Simulation summary

Compound	Space group	Case	Method	Remark	Result
zincblende gallium arsenide	F-43m	As-on-Ga antisite, total spin moment of 1 μB in the +1 charge state and 0 μB in the 0 charge state	HSE	this level is far from its measurements; such values missed their lab check	full width at half maximum of the emission band at 0 K for electron capture at charge +1 0.12 eV; emission linewidth at 0 K for hole capture by the 0 charge state 0.12 eV
amorphous In-Ga-Zn oxide (In:Ga:Zn = 3:1:2)	-	Zn atom (bonded to 4 O; 2.58 Å from the defect) at interstitial H (charge -1; as a hydroxyl; nearest metals Zn at 2.4 Å, Zn at 2.4 Å, Zn at 2.6 Å, In at 2.6 Å and In at 2.7 Å)	r²SCAN	not checked against measurements; a learned potential made the glass; it may ionize in a larger cell; metals trap two of the electrons, and in HSE06 such forms are almost never as stable as charge +1; without the cell's charged background, about 0.2 eV higher per unit of positive charge; with the core hole its sign may differ	initial-state Zn 1s binding energy relative to the average for zinc in the defect-free film 0.37 eV; initial-state Zn 1s core-level shift (CLS) from the same atom's binding energy in the pristine structure 0.22 eV
bare Pnma-NiSi(010) (shortest cell edge along b)	-	C atom (bonded to 3 H and N; one of 3 alike) of intact adsorbed AlH3(NMe3), 0.89 nm⁻² coverage	r²SCAN on r²SCAN+rVV10 geometries	the thin slab distorts; the surface is metastable, as it has a lower form; at best metastable, as a reacted form is lower	Bader charge on C in the ground state 0.21 e; initial-state ΔBE(C 1s) range across like atoms (max − min) 0.13 eV
surface step TiI4* + AlH2* → AlH2I* + TiI3* on the aluminum-terminated (110) face of Al3Ti	-	-	r²SCAN+rVV10//rev-vdW-DF2	this method puts whole depositions too far uphill; may include the slab's own magnetism	energy of reaction with all species adsorbed separately -0.27 eV